DFT results

Cl substituting for Ni at the coincidence interface of Si-terminated NiSi2(111) with Ti-terminated TiN(111), most stable site, one solute atom per 0.88 nm², matched at 7:12 surface cells, rotated by 10.9°, TiN strained by -2.8% and -2.8%; DFT (r2SCAN) (remark: an idealized interface, with no sites tried inside the TiN); closest Cl-Ti separation at the solute atom 2.29 Å; closest Cl-Si separation at the solute atom 2.60 Å; Bader charge of the Cl solute -0.89 e; on-site moment of the Cl solute by Hirshfeld population analysis 0.00 μB; atomic volume of the Cl solute (Voronoi) 15.8 Å^3